Computed values

Formula & Symmetry & System & Functional & Remark & Result \\
\hline
Al$_{2}$Sc$_{6}$CN & Fm$\bar{3}$m, #225 & - & WC & - & calculated E$_{g}$ 0.00 eV \\
zinc tin antimonide (ZnSnSb$_{2}$) & I$\bar{4}$2d, #122 & +2.4% (001) biaxial strain & PET-OMAD-S (machine-learned potential) & - & average volume per atom 31.6 Å3/atom \\
AlNaSe$_{2}$ & C2, #5 & - & SCAN & - & harmonic average of the effective mass of holes over crystal directions 1.608 m_0 \\
Al3InPAsSb2 & Amm2 & on the lattice of Al3GaPAsSb2 & PBEsol+D3(BJ)-ATM & - & calculated lowest direct band-gap energy E$_{dir}$ 0.549 eV \\
ZnCu$_{2}$GeSe$_{3}$Te & Cm, #8 & - & SCAN & - & DOS within ~0.4 eV of E$_{F}$ 0.108 states/eV per atom \\
AuPt$_{6}$As & Fm$\bar{3}$m, #225 & - & PET-OMat-S (machine-learned potential) & without LO-TO splitting & highest Γ-point phonon frequency 186 cm⁻¹ \\
Al$_{2}$NiRuTi$_{2}$ & P$\bar{6}$m2, #187 & - & r2SCAN & - & ρλ product along [001] 10.13 10⁻¹⁶ Ω m² \\
ZnSiAsP & I212121 & - & WC & - & average volume per atom 20.4 Å3/atom \\
Zn$_{3}$PdN & Pm$\bar{3}$m, #221 & same cell size and shape as PdCu$_{3}$N & HSE12s+SOC & - & DOS within ~0.2 eV of E$_{F}$ 0.275 states/eV per atom \\
TlRbCs$_{2}$Cl$_{4}$ & I4/mmm, #139 & under uniaxial strain of -1% in the [001] direction & r²SCAN+D3(BJ)-ATM & - & E$_{strain}$ 0.496 meV atom⁻¹; tension-positive uniaxial stress -0.427 GPa \\
Rh$_{2}$CaO$_{6}$ & P$\bar{3}$1m, #162 & - & PBEsol & - & DOS within ~0.2 eV of E$_{F}$ 0.820 states/eV per atom; spin polarisation near the Fermi level 38.49 %; G$_{VRH}$ 42.36 GPa; Hill-averaged Young's modulus 111.5 GPa; elastic constant C$_{11}$ 223.6 GPa; elastic constant C$_{12}$ 128.5 GPa \\
Al$_{2}$Ga$_{3}$N$_{4}$P & R3m, #160 & -0.5% (10$\bar{1}$0) biaxial strain & r2SCAN & - & DOS within ~0.2 eV of E$_{F}$ 0.061 states/eV per atom; E$_{strain}$ 0.618 meV atom⁻¹; average in-plane stress (tensile positive) -1.646 GPa \\
Hf4InB2P & P-6m2 & - & LDA (VWN) & - & DOS within ~0.2 eV of E$_{F}$ 0.526 states/eV per atom \\
ordered Zn$_{0.5}$Hg$_{0.5}$Se & P3m1, #156 & - & r2SCAN & - & ΔE$_{f}$ -0.51 eV atom⁻¹ \\
TaTiSb & P4/nmm & - & PET-MAD-S 1.6 (machine-learned potential) & - & average volume per atom 18.6 Å3/atom \\
In4N3As & Pmm2 & - & PET-OMAD-S (machine-learned potential) & - & lowest zone-center optical phonon frequency (negative if imaginary) 63.92 cm⁻¹ \\